Computed values

r2SCAN+rVV10 and r2SCAN predicts that In2Mg3Se6 (space group R3) has a mean LO phonon frequency ω_LO of 28 meV. r2SCAN+rVV10 gives stibioclaudetite (SbAsO3) (space group P2_1/c) an E_hull of 0.0 meV per atom, a crystal binding energy relative to isolated atoms of 4.27 eV/atom, a volumetric mass density of 5.12 g/cm^3 and an energy of formation including the spin-orbit interaction of -1.383 eV/atom. r2SCAN meta-GGA predicts that In7Pd3 (space group Im-3m) has an average linear thermal expansivity at T = 300 K of 14.4 10⁻⁶/K, a mean coefficient of linear thermal expansion from 300 to 1000 K of 14.7 10⁻⁶/K, a fully quasi-harmonic thermal expansion coefficient at 300 K of 15.9 10⁻⁶/K, an average Gruneisen parameter at 300 K of 1.92, a thermal pressure slope α_V·K_T at 300 K of 3.6 MPa/K and a ZPE-induced relative change in equilibrium volume of 0.37 % of volume. r2SCAN meta-GGA gives NiY6Si2S14 (space group P3) (at 600 K) a κ_L,a of 1.0 W/(m K), a b-axis lattice thermal conductivity of 1.0 W/(m K) and a lattice thermal conductivity κ_l in the c direction of 1.1 W/(m K).